Within r2SCAN+rVV10, ferroelectric orthorhombic (Pca2_1) Hf₀.₅Zr₀.₅O₂ with 1.56% uncompensated oxygen vacancies (per O site) ((111) film at -2% biaxial strain, one quasi-random Hf16Zr16O63 cell, single domain, axis 1 the long one and 3 along the polarization as counted from fluorite) is found to have an e33 (clamped-ion) of 0.64 C/m², an internal-relaxation part of the piezoelectric stress coefficient e33 of -2.82 C/m² and a C33 (clamped-ion) of 450 GPa.

the reaction Rh(acac)(CO)2(g) → Rh(s) + CH2CO(g) + C2H2(g) + 3 CO(g) + 3/2 H2(g) (acac: acetylacetonate) was studied in rev-vdW-DF2 (remark: this method missed its lab check, putting depositions too far uphill), where its electronic energy change of the reaction, ΔE equals 6.89 eV, its Gibbs reaction energy at 200 °C, all gases at 1 bar each equals 2.34 eV, its Gibbs reaction energy at 300 °C, all gases at 1 bar each equals 1.53 eV and its Gibbs reaction energy at 400 °C, all gases at 1 bar each equals 0.72 eV.